First-principles data

Compound  Case  Method  Remark  Result
dissociation of adsorbed Al(CH3)Br2 into adsorbed AlBr2 and CH3 on the Al-terminated Al3Ti(110) surface  -  RPBE//rev-vdW-DF2  this method puts whole depositions too far uphill  ΔrE for separately adsorbed species 0.22 eV
splitting of an adsorbed Si2H6 molecule into 2 SiH3 adspecies on Mo(111)  -  r2SCAN+rVV10//rev-vdW-DF2  not checked against measurements  ΔrE for separately adsorbed species -3.78 eV
amorphous SiO2 with 4.1 OH per nm²  reaction [C4H12NSi]* + Mo(PhEt)2 → [C4H12NSi]Mo(PhEt)* + PhEt (Mo(PhEt)2 = bis(ethylbenzene)molybdenum) at a full inhibitor layer of bis(dimethylamino)dimethylsilane (bound by SiMe2(NMe2)2 + H* → SiC4H12N* + C2H7N; 2.1 per nm²), less one molecule per cell,, 1.45 nm² cell  optB88-vdW//r2SCAN+rVV10  not checked against measurements; one patch of a glass that a learned potential made; the reference layer relaxed to a lower form; the slab has a lower form  ΔE, separated reactants → adsorbed products 0.80 eV; E(separated products) − E(separated reactants) 1.45 eV
CH2C(O)CHC(CH2)O* → CH2C(O)CHCO* + CH2* on Ni(111)  -  rev-vdW-DF2  not checked against measurements  ΔrE for separately adsorbed species 0.37 eV
the reaction Ir(PF3)* → Ir* + PF3* on Al/Ir-terminated IrAl(110)  -  optB88-vdW//rev-vdW-DF2  this method puts whole depositions too far uphill  ΔrE for separately adsorbed species 0.08 eV
bare β-Si3N4(0001)  reaction Hf(NMe2)3* → Hf(NMe2)2* + NMe2* (further dissociation; following Hf(NMe2)4 → Hf(NMe2)3* + NMe2*; the grafted Hf is bonded to one N of the surface), 1.50 nm² cell  RPBE//r2SCAN+rVV10  not checked against measurements; other bonds change too; the initial surface has a lower form  reaction energy, E(products) − E(reactants) 0.68 eV
Ru(0001) (clean surface)  reaction Ru(chd)(CO)3 → C9H7O3Ru* + H* (by C-H scission; Ru(chd)(CO)3 = tricarbonyl(1,3-cyclohexadiene)ruthenium) at a full inhibitor layer of 3-hexyne (bound by hexyne → C6H9* + ½ H2; 3.2 per nm²), less one molecule per cell,, A = 1.57 nm² per cell  rev-vdW-DF2//r2SCAN+rVV10  not checked against measurements; a product has no bond to the surface, and might desorb  ΔE, separated reactants → adsorbed products 0.64 eV
amorphous Al2O3 with 7.2 OH per nm²  reaction [C2H3O2]* + Mo(MeCp)(CO)2(NO) → [C2H3O2]Mo(MeCp)(CO)(NO)* + CO (Mo(MeCp)(CO)2(NO) = dicarbonyl(methylcyclopentadienyl)(nitrosyl)molybdenum) at a full inhibitor layer of acetic acid (bound by AcOH + OH* → C2H3O2* + H2O; 5.4 per nm²), 1.11 nm² cell  ωB97M-V//r2SCAN+rVV10  not checked against measurements; one patch of a glass that a learned potential made; the reference layer relaxed to a lower form; the slab has a lower form  ΔE, separated reactants → adsorbed products 0.20 eV; E(separated products) − E(separated reactants) 0.34 eV
reaction Ir(acac)(CO)2* + O* → Ir(acac)(CO)* + CO2* on Ir(111)  acac: acetylacetonate  RPBE//rev-vdW-DF2  this method puts whole depositions too far uphill  ΔrE for separately adsorbed species 0.02 eV
CHNH* dissociation to HCN* + H* at the (110) surface of tungsten  -  RPBE//rev-vdW-DF2  not checked against measurements  ΔrE for separately adsorbed species -0.78 eV
H loss from adsorbed MoO(OH)N to give MoO2N* and H* on β-Mo2N(001) with Mo/N termination  -  RPBE//rev-vdW-DF2  this method puts whole depositions too far uphill  ΔrE for separately adsorbed species -0.16 eV
CF2C(O)O* dissociation to CFC(O)O* + F* at the (211) surface of rhodium  -  RPBE//rev-vdW-DF2  not checked against measurements  ΔrE for separately adsorbed species -0.54 eV
I transfer from adsorbed cyclo[C(CH3)(SiI)CHCHCHCH] to the Si-terminated PtSi(011) surface (indexed with b < a < c) to form adsorbed cyclo[C(CH3)(Si)CHCHCHCH]  -  r2SCAN+rVV10//rev-vdW-DF2  not checked against measurements  ΔrE for separately adsorbed species -0.39 eV
formation of C* and CCCCC* from open-chain C6* on the Si-terminated Mo3Si(110) slab  chain-C6: a chain of bare carbon atoms  optB88-vdW//rev-vdW-DF2  not checked against measurements  ΔrE for separately adsorbed species 0.50 eV
Si(100)-2×1 with the dangling bond of every dimer atom saturated by one H  etch step (*Si)2SiH2 → the surface without it + SiH2(g) (SiH2 leaving; once the site has reacted with 1 H2), simulation cell of 1.18 nm²  HSE06-D3(BJ)//r2SCAN+rVV10 with a ωB97M-V cluster correction  r2SCAN+rVV10 missed its lab check on desorption  net energy change of the reaction ending in isolated products 4.80 eV
Ag(111) at a terrace loading of 0.9 Cl/nm²  etch step *Ag + *Cl → AgCl(g) (the Ag is an adatom, and takes Cl from the terrace), surface area of 1.15 nm² per cell  rev-vdW-DF2//r2SCAN+rVV10  not checked against measurements  ΔEr for forming the separated products 2.03 eV; reaction energy to the adsorbed products, before desorption 0.04 eV; E_des of the gaseous product 1.99 eV
Cu(CH3CH(CH2)CH3)* → Cu* + CH3CH(CH2)CH3* on θ-CuAl2(001) (Al termination)  -  r2SCAN+rVV10//rev-vdW-DF2  this method puts whole depositions too far uphill; the surface itself rearranges  ΔrE for separately adsorbed species -0.14 eV
otherwise clean 1 ML Ge/Si(001)-(2×1)  reaction SiH2Cl* → SiHCl* + H* (decomposition of an adsorbed fragment; the group's H moves to a surface Ge atom that is three or more bonds from its site, and its Si atom bonds to a surface Ge atom that is three or more bonds from its site) at the two atoms of one dimer (Ge-SiH2Cl and Ge-Cl), A = 2.36 nm² per surface cell  HSE06-D3(BJ)//r2SCAN+rVV10  not checked against measurements  reaction energy to the product at the most stable site found -0.25 eV
a-Hf2Si2O5N2  reaction Si-O + HF → Si-F + H-O of one molecule with one Si-O bond, lowest value found among bonds of this type  r2SCAN on r2SCAN+rVV10 geometries  the same calculation in r2SCAN+rVV10 missed its lab check on reaction energies; a learned potential made the glass; the search is unsure in glasses with a metal; the attacked bond doesn't fully break  product-state energy with the free molecule plus empty glass as the zero of energy (negative = more stable) -0.83 eV
dissociation step SiH2CH3(a) → CH3(a) + SiH2(a) on the Si-terminated (10-11) slab of hexagonal MoSi2  -  RPBE//rev-vdW-DF2  not checked against measurements  ΔrE for separately adsorbed species -0.12 eV
reaction TiCpCl3* → TiCl3* + (Cp)* on Si-terminated TiSi(210) (axes b < c < a)  -  r2SCAN+rVV10//rev-vdW-DF2  this method puts whole depositions too far uphill  ΔrE for separately adsorbed species -0.28 eV
the reaction SiH3SiH2SiH2* → SiH2SiH2* + SiH3* on Si-terminated NbSi2(10-12)  -  optB88-vdW//rev-vdW-DF2  not checked against measurements; an adsorbate has partly split  ΔrE for separately adsorbed species -0.77 eV
amorphous WO3 with 4.1 OH/nm² (model of the native oxide on W)  reaction O-H* + Hf(NMe2)4 → O-Hf(NMe2)3* + HNMe2 (Hf(NMe2)4 = tetrakis(dimethylamido)hafnium) at a full inhibitor layer of (dimethylamino)trimethylsilane (bound by SiMe3(NMe2) + H* → SiC3H9* + C2H7N; 2.7 per nm²), A = 1.46 nm² per cell  optB88-vdW//r2SCAN+rVV10  not checked against measurements; a surface atom is drawn up, over an unknown barrier; one patch of a glass that a learned potential made  ΔE, separated reactants → adsorbed products 0.33 eV; E(separated products) − E(separated reactants) 1.23 eV
step Sc(CH3NC(CH3)NCH2)* → Sc* + CH3NC(CH3)NCH2* on the Al/Sc-terminated Al3Sc(111) surface  -  rev-vdW-DF2  this method puts whole depositions too far uphill  ΔrE for separately adsorbed species 0.83 eV
reaction SiN(CH3)2* + H* → HN(CH3)2* + Si* on Si-terminated C54-TiSi2(111)  -  rev-vdW-DF2  not checked against measurements; the surface itself rearranges  ΔrE for separately adsorbed species 0.07 eV
the reaction NO* → N* + O* on Al/Rh-terminated RhAl(110)  -  rev-vdW-DF2  not checked against measurements  ΔrE for separately adsorbed species -2.16 eV
CH3NC(CH3)NCH2* dissociation to CH2NC(CH3)NCH2* + H* on Ni-terminated δ-Ni2Si(100) (cell axes ordered b < a < c)  -  optB88-vdW//rev-vdW-DF2  not checked against measurements  ΔrE for separately adsorbed species 0.68 eV
amorphous HfO2 with 6.7 OH per 100 Å² of surface  reaction [C6H6N]* + MoO2Cl2 → Cl* + [C6H6N]MoO2Cl at a full inhibitor layer of aniline (bound by aniline + OH* → C6H6N* + H2O; 4.2 per nm²), A = 1.19 nm² per cell  rev-vdW-DF2//r2SCAN+rVV10  not checked against measurements; in the adsorbed product the ligand only bridges to the surface; one patch of a glass that a learned potential made  ΔE, separated reactants → adsorbed products 0.28 eV
CHCO* dissociation to CHC* + O* at the (111) surface of platinum  -  rev-vdW-DF2  not checked against measurements  ΔrE for separately adsorbed species 1.59 eV
SiClCH3 dissociation into CH3 and SiCl on the Si-terminated (011) surface of IrSi (lattice axes b < a < c)  -  optB88-vdW//rev-vdW-DF2  not checked against measurements  ΔrE for separately adsorbed species 0.16 eV
bare TiN(100)  reaction [C2H3O2]* + WCl5 → Cl* + [C2H3O2]WCl4* at a full inhibitor layer of acetic acid (bound by AcOH → C2H3O2* + ½ H2; 5.6 per nm²), 1.78 nm² cell  optB88-vdW//r2SCAN+rVV10  not checked against measurements; in the adsorbed product the ligand only bridges to the surface  ΔE, separated reactants → adsorbed products -0.71 eV
hydroxylated (-111) surface of monoclinic ZrO2, with 4.5 bridging OH groups per nm²  reaction Ru(tmm)(CO)3 → Ru(tmm)(CO)2* + CO (Ru(tmm)(CO)3 = tricarbonyl(trimethylenemethane)ruthenium) at a full inhibitor layer of 3-hexyne (bound by hexyne + H* → C6H11*; 3.0 per nm²), less one molecule per cell,, A = 1.33 nm² per cell  r2SCAN+rVV10  not checked against measurements; the reference layer relaxed to a lower form  ΔE, separated reactants → adsorbed products 1.10 eV